Ge2NiPt3Si2 in Pm (+1% (100) biaxial strain) was studied in DFT (PBEsol), where its lattice parameter a equals 5.422 angstrom, its unit cell dimension b equals 3.631 angstrom, its cell parameter along the c axis equals 6.097 angstrom, its volumetric mass density equals 11.70 g/cm³, its ⟨dNN⟩ equals 2.407 angstrom and its min. Si–1NN distance equals 2.353 angstrom.
Ga7Mo in Fm-3m was studied in PET-OMat-S (machine-learned potential) (remark: without LO-TO splitting), where its highest-frequency Γ mode without LO–TO splitting equals 203 cm-1.
Within r2SCAN+D3(BJ), WMo3S8 in Pm is found to have a mean atomic volume of 18.2 Å3/atom.
Within PET-OMat-S (machine-learned potential), Al3N2P in P3m1 is found to have a C44 of 6.40 GPa, a VRH Poisson's ratio of 0.396 and a Vickers hardness (empirical model) of 4.318 GPa.
EuSnN2 in P3m1 was studied in HSEsol, where its net spin moment equals 1.68 Bohr magnetons per atom.
Nb2O8RuW in Pmmm was studied in r2SCAN meta-GGA, where its calculated band gap equals 0.00 eV.
Within DFT (PBE), AlAsGa3P3 in Cm (+1.5% (001) biaxial strain) is found to have a mean atomic volume of 21.9 Å3/atom.
Al6TaTi in P4/mmm (+1% (001) biaxial strain) was studied in r2SCAN meta-GGA, where its electronic density of states near the Fermi level (within about 0.2 eV) equals 0.277 states/eV per atom.
CrNbO4 in Pmn21 was studied in PET-OMat-S (machine-learned potential) (remark: without LO-TO splitting), where its highest-frequency Γ mode without LO–TO splitting equals 762 cm-1.
SbScSeTe2 in Cm was studied in PBE+D3(BJ), where its E_form equals -0.68 eV/atom.
Al3As2Ga3Sb4 in Cm (-0.8% (100) biaxial strain) was studied in DFT (PBEsol), where its mean atomic volume equals 26.4 Å3/atom.
Within r2SCAN meta-GGA, Ge2MoSi6W3 in C2/m (-3% (100) biaxial strain) is found to have an electronic density of states near the Fermi level (within about 0.4 eV) of 0.123 states/eV per atom, an E_strain of 44.57 meV atom⁻¹ and a mean in-plane stress (negative in compression) of -18.20 GPa.
Within DFT (PBE), InN4Sc3 in P-43m (+0.5% (111) biaxial strain) is found to have a calculated band gap of 2.14 eV.
Within DFT (PBEsol), C2Ge5Si5 in Pm is found to have a volumetric mass density of 4.162 g/cm³, a ⟨dNN⟩ of 2.171 angstrom, a lattice parameter a of 6.327 angstrom, a unit cell dimension b of 3.625 angstrom, a cell parameter along the c axis of 9.177 angstrom and a lattice angle β of the conventional cell of 90.07 °.
NV4 in Pm-3m was studied in SevenNet-0 (machine-learned potential) (remark: without LO-TO splitting), where its highest-frequency Γ mode without LO–TO splitting equals 529 cm-1.
Within PBE+D3(BJ), MoS4W in Pm (+2.25% (001) biaxial strain) is found to have a static relative permittivity of 13.0.